First-principles data

According to OFR2, YSn2N3 (I4/mmm) has a cell volume per atom of 14.3 Å³ per atom. According to LDA, MgHf3Pt2 (P4/mmm) (remark: doubtful: it includes the strain energy of another functional's geometry) has an E_f of -0.58 eV per atom. According to r2SCAN, CaWF6 (Fm-3m) (remark: doubtful: two programs disagree under PBEsol) has a cell volume per atom of 18.8 Å³ per atom. At the r2SCAN level, Cu2HgPbSe2Te2 (C2) (-1% uniaxial strain along [001]) shows a maximum first-shell bond length around tellurium of 2.917 Å and an avg. transverse strain εT of 0.410 %. At the PET-OMAD-S (machine-learned potential) level, Ge3Sn4 (P-3m1) shows an E_f of 0.11 eV per atom. At the HSE06@PBE level, Ta2MoO8 (Cmm2) (shear strain of +6.75% between the [010] and [001] directions) (remark: doubtful: the cells may differ in a second way, such as a distortion that only some of them made, so their differences needn't come from the stated change) shows a computed energy band gap of 2.90 eV. At the HSE06 level, Zn5CdSiO8 (Immm) shows a computed energy band gap of 2.43 eV. At the HSE06 level, 2H-BaNiO3 (P63/mmc) (-2% (0001) biaxial strain) shows a computed smallest valence-to-conduction band gap at the same k-point of 3.226 eV and an average in-plane stress (tensile positive) of -4.957 GPa. At the MACE-MPA-0 (machine-learned potential) level, HfIrFeB2 (I-4m2) shows a cell volume per atom of 11.3 Å³ per atom. At the HSE06 level, Si4Ge3Sn (Amm2) shows a maximum first-shell bond length around tin of 2.538 Å. According to PBEsol, SrCaTi4O8 (Amm2) has a cell volume per atom of 10.8 Å³ per atom. At the r2SCAN level, Au2HfSSe2 (C2/m) shows a computed energy band gap of 0.52 eV. At the r2SCAN level, Fe3Co3Pt2 (Fmmm) (-2.25% (010) biaxial strain) (remark: doubtful: it relaxed to a cell whose proportions differ from the given one's by over 8%) shows a cell volume per atom of 12.5 Å³ per atom. According to rev-vdW-DF2, PtS2Cl6 (P-1) has a cell volume per atom of 24.9 Å³ per atom. According to HSE06, gahnite (ZnAl2O4) (+1.2% (111) biaxial strain) has an average electron effective mass of 0.36 m0. At the PBEsol+SOC level, ReF6 (R-3) shows a maximum local spin moment of 0.498 μB and a maximum magnitude of the site-projected orbital moment of 0.186 μB. At the WC level, Y2Au2In (P4/mbm) shows a mean density of states in a window of roughly ±0.2 eV centred on EF of 0.684 states/eV per atom. At the LDA level, rock salt CaS shows a harmonic mean of the directional hole effective masses of 0.473 m0. According to BEEF-vdW, Ta6V2Pd (Immm) (+1.5% uniaxial deformation along [010]) has a mean density of states in a window of roughly ±0.2 eV centred on EF of 0.958 states/eV per atom, an E(ε) − E(0) of 2.274 meV per atom and a longitudinal stress in uniaxial tension (+) or compression (−) of 2.667 GPa. At the EAM (force field) level, NiPd5 (C2/m) (remark: without LO-TO splitting) shows a highest optical phonon frequency at Γ of 225 cm⁻¹. At the r2SCAN level, Pt5InGe (P4/mmm) (+1.5% biaxial strain in the (001) plane, other dimensions held) shows a mean density of states in a window of roughly ±0.2 eV centred on EF of 0.471 states/eV per atom, an E(ε) − E(0) of 10.45 meV per atom and an average in-plane stress (tensile positive) of 6.490 GPa. According to PBEsol+DMFT, NbW3S4Se4 (P-6m2) (-3% (0001) biaxial strain) has a largest screened d-shell local moment in the paramagnetic phase of 0.216 μB, a largest instantaneous d-shell magnetic moment of 1.705 μB and a ratio of the quasiparticle effective mass to the band mass of 1.078. At the r2SCAN level, HfZrS2 (Pmma) shows a mean density of states in a window of roughly ±0.2 eV centred on EF of 0.368 states/eV per atom. At the PET-OMat-S (machine-learned potential) level, Sc6Bi2SbTe3 (C2/m) (remark: without LO-TO splitting) shows a highest optical phonon frequency at Γ of 201 cm⁻¹. At the HSE06 level, Ti2Ag3 (Cmcm) shows a net spin moment of 0.51 Bohr magnetons per atom. According to PBEsol+DMFT, Ba2WMoO6 (Fm-3m) (under 10 GPa) has a largest screened d-shell local moment in the paramagnetic phase of 1.146 μB, a largest instantaneous d-shell magnetic moment of 2.002 μB and a ratio of the quasiparticle effective mass to the band mass of 2.252. According to AM05, PdPt2AsTe (P21/m) has a mean density of states in a window of roughly ±0.2 eV centred on EF of 0.483 states/eV per atom. At the PBEsol+SOC level, RbMnBi (P4/nmm) (remark: not the ground state) shows a net spin moment of 1.50 Bohr magnetons per atom. At the r2SCAN level, HMnOI (Pmc21) (-2% (010) biaxial strain) shows a maximum first-shell bond length around iodine of 3.010 Å and a perpendicular strain ε⊥ along the (010) normal of 1.438 %. According to HSE06, BaLaFeSnO6 (Pc) (lattice fixed to that of SrLaFeSnO6) has a net spin moment of 0.50 Bohr magnetons per atom. According to HSEsol, WMo2S2Se4 (P3m1) has a computed energy band gap of 1.19 eV. At the r2SCAN level, MgHg3Se3Te (Pmm2) shows a cell volume per atom of 24.5 Å³ per atom.